Simulation summary

PBEsol on HSE06 geometries run on wurtzite AlN [P63mc], Si on Al's site next to a vacancy of N, charge -1, spin 1/2, about Cs symmetry, nucleus: N with 4 Al at 1.88 to 2.00 Å, 2.0 Å from the atom with the most spin, mean of 2 alike finished: a_iso(¹⁴N) = 17.8 MHz, ¹⁴N anisotropic hyperfine constant b (A∥ = a + 2b) = 1.31 MHz, ¹⁴N quadrupole coupling constant e²qQ/h = 0.51 MHz, spin density integrated over the atom's Voronoi cell = 0.034 electrons
PBEsol on HSE06 geometries run on BN [No. 216], Mg-on-B substitution (Mg(B)), charge +1, spin 1, about C3v symmetry, nucleus: N with 4 B at 1.55 to 1.57 Å, 2.37 Å from the atom with the most spin, mean of 3 alike (remark: probably depends on the cell's size) finished: a_iso(¹⁴N) = 0.91 MHz, ¹⁴N anisotropic hyperfine constant b (A∥ = a + 2b) = 1.07 MHz, ¹⁴N quadrupole coupling constant e²qQ/h = 0.29 MHz, spin density integrated over the atom's Voronoi cell = 0.038 electrons
PBEsol on HSE06 geometries run on hexagonal GaN, B–In defect pair (B(Ga)–In(Ga)), charge +1, spin 1/2, about C1 symmetry, nucleus: N with 4 Ga at 1.95 Å, 2.98 Å from the atom with the most spin finished: a_iso(¹⁴N) = 3.14 MHz, ¹⁴N anisotropic hyperfine constant b (A∥ = a + 2b) = 3.03 MHz, ¹⁴N quadrupole coupling constant e²qQ/h = 0.30 MHz, spin density integrated over the atom's Voronoi cell = 0.057 electrons